Computed values

| Crystal | Case | Functional | Remark | Electrostatic potential step ΔV (upper minus lower vacuum) [V] |
|---|---|---|---|---|
| GaInSeTe2 in a single α-In2Se3-type layer with bottom-up stacking Te, Ga, Se, In, Te | the polar form is the one with its fourfold metal below, in the reversed form with its fourfold metal above, on the polar form's lattice | PBEsol | not checked against measurements | 0.808 |
| heterobilayer of monolayer H-WTe2 over a polar monolayer of CuInP2S6 | √3×√3 on 1×1 cells, rotated by 30°, the polar layer strained to fit, the polar layer's dipole towards H-WTe2, which lies on its side with the Cu | rev-vdW-DF2 | not checked against measurements | 0.582 |